gas-phase reaction GaH2(iBu) → GaH2 + iBu by a collision-limit estimate on PBE0-D3(BJ) (remark: not checked against measurements) => log10 of an upper bound on the high-pressure rate constant in s⁻¹ (200 °C) -13.0, log10 of an upper bound on the high-pressure rate constant in s⁻¹ (300 °C) -7.5, log10 of an upper bound on the high-pressure rate constant in s⁻¹ (400 °C) -3.5
gas-phase reaction PEt2 → PEt + Et by a collision-limit estimate on PBE0-D3(BJ) (remark: not checked against measurements) => log10 of an upper bound on the high-pressure rate constant in s⁻¹ (200 °C) -10.0, log10 of an upper bound on the high-pressure rate constant in s⁻¹ (300 °C) -4.8, log10 of an upper bound on the high-pressure rate constant in s⁻¹ (400 °C) -1.1
gas-phase reaction Si(OMe)3(dmp) → Si(OMe)3 + dmp, dmp: 3-dimethylaminopropyl by a collision-limit estimate on ωB97M(2)//PBE0-D3(BJ) (remark: not checked against measurements) => log10 of an upper bound on the high-pressure rate constant in s⁻¹ (200 °C) -22.7, log10 of an upper bound on the high-pressure rate constant in s⁻¹ (300 °C) -15.0, log10 of an upper bound on the high-pressure rate constant in s⁻¹ (400 °C) -9.6
gas-phase reaction La(SiH3)Cl2 → LaCl2 + SiH3 by a collision-limit estimate on r2SCAN-D4//PBE0-D3(BJ) (remark: not checked against measurements) => log10 of an upper bound on the high-pressure rate constant in s⁻¹ (200 °C) -6.8, log10 of an upper bound on the high-pressure rate constant in s⁻¹ (300 °C) -2.6, log10 of an upper bound on the high-pressure rate constant in s⁻¹ (400 °C) 0.3
gas-phase reaction As(OEt)3 → As(OEt)2 + OEt by a collision-limit estimate on PBE0-D3(BJ) (remark: not checked against measurements) => log10 of an upper bound on the high-pressure rate constant in s⁻¹ (200 °C) -13.2, log10 of an upper bound on the high-pressure rate constant in s⁻¹ (300 °C) -7.3, log10 of an upper bound on the high-pressure rate constant in s⁻¹ (400 °C) -3.1
gas-phase reaction Zn(OtBu)2 → Zn(OtBu) + OtBu by a collision-limit estimate on ωB97M(2)//PBE0-D3(BJ) (remark: not checked against measurements) => log10 of an upper bound on the high-pressure rate constant in s⁻¹ (200 °C) -20.9, log10 of an upper bound on the high-pressure rate constant in s⁻¹ (300 °C) -13.7, log10 of an upper bound on the high-pressure rate constant in s⁻¹ (400 °C) -8.7
gas-phase reaction AsMe2(nPr) → AsMe2 + nPr by a collision-limit estimate on r2SCAN-D4//PBE0-D3(BJ) (remark: not checked against measurements) => log10 of an upper bound on the high-pressure rate constant in s⁻¹ (200 °C) -6.4, log10 of an upper bound on the high-pressure rate constant in s⁻¹ (300 °C) -1.9, log10 of an upper bound on the high-pressure rate constant in s⁻¹ (400 °C) 1.3
the gas-phase reaction SnMe3Cl → SnMe2Cl + Me by a collision-limit estimate on PBE0-D3(BJ) (remark: not checked against measurements) => log10 of an upper bound on the high-pressure rate constant in s⁻¹ (200 °C) -12.3, log10 of an upper bound on the high-pressure rate constant in s⁻¹ (300 °C) -6.9, log10 of an upper bound on the high-pressure rate constant in s⁻¹ (400 °C) -3.1
gas-phase reaction TiCl4(py) → TiCl4 + pyridine, py: pyridine by a collision-limit estimate on r2SCAN-D4//PBE0-D3(BJ) (remark: not checked against measurements) => log10 of an upper bound on the high-pressure rate constant in s⁻¹ (200 °C) 11.3, log10 of an upper bound on the high-pressure rate constant in s⁻¹ (300 °C) 12.5
the gas-phase reaction SeI → Se + I by a collision-limit estimate on PBE0-D3(BJ) (remark: not checked against measurements; spin-orbit coupling is treated only roughly) => log10 of an upper bound on the high-pressure rate constant in s⁻¹ (200 °C) -7.7, log10 of an upper bound on the high-pressure rate constant in s⁻¹ (300 °C) -3.9, log10 of an upper bound on the high-pressure rate constant in s⁻¹ (400 °C) -1.1
gas-phase reaction Cu(hfac)(PEt3) → Cu(hfac) + PEt3, hfac: hexafluoroacetylacetonato by a collision-limit estimate on PBE0-D3(BJ) (remark: not checked against measurements) => log10 of an upper bound on the high-pressure rate constant in s⁻¹ (200 °C) -4.7, log10 of an upper bound on the high-pressure rate constant in s⁻¹ (300 °C) -0.6, log10 of an upper bound on the high-pressure rate constant in s⁻¹ (400 °C) 2.3
gas-phase reaction Hf(CF3)(OMe)3 → Hf(OMe)3 + CF3 by a collision-limit estimate on PBE0-D3(BJ) (remark: not checked against measurements) => log10 of an upper bound on the high-pressure rate constant in s⁻¹ (200 °C) -13.7, log10 of an upper bound on the high-pressure rate constant in s⁻¹ (300 °C) -7.7, log10 of an upper bound on the high-pressure rate constant in s⁻¹ (400 °C) -3.4
the gas-phase reaction SnH3(SiH3) → SnH3 + SiH3 by a collision-limit estimate on ωB97M(2)//PBE0-D3(BJ) (remark: not checked against measurements) => log10 of an upper bound on the high-pressure rate constant in s⁻¹ (200 °C) -13.2, log10 of an upper bound on the high-pressure rate constant in s⁻¹ (300 °C) -7.9, log10 of an upper bound on the high-pressure rate constant in s⁻¹ (400 °C) -4.1
gas-phase reaction Sb(SMe)3 → Sb(SMe)2 + SMe by a collision-limit estimate on CCSD(T)//PBE0-D3(BJ) (remark: not checked against measurements) => log10 of an upper bound on the high-pressure rate constant in s⁻¹ (200 °C) -7.6, log10 of an upper bound on the high-pressure rate constant in s⁻¹ (300 °C) -3.1, log10 of an upper bound on the high-pressure rate constant in s⁻¹ (400 °C) 0.2
gas-phase reaction GaMe2 → GaMe + Me by a collision-limit estimate on PBE0-D3(BJ) (remark: not checked against measurements) => log10 of an upper bound on the high-pressure rate constant in s⁻¹ (200 °C) 0.7, log10 of an upper bound on the high-pressure rate constant in s⁻¹ (300 °C) 3.6, log10 of an upper bound on the high-pressure rate constant in s⁻¹ (400 °C) 5.5
gas-phase reaction [RhCl(cod)]2 → 2 RhCl(cod), cod: 1,5-cyclooctadiene by a collision-limit estimate on ωB97M(2)//PBE0-D3(BJ) (remark: not checked against measurements) => log10 of an upper bound on the high-pressure rate constant in s⁻¹ (200 °C) -7.9, log10 of an upper bound on the high-pressure rate constant in s⁻¹ (300 °C) -2.9, log10 of an upper bound on the high-pressure rate constant in s⁻¹ (400 °C) 0.6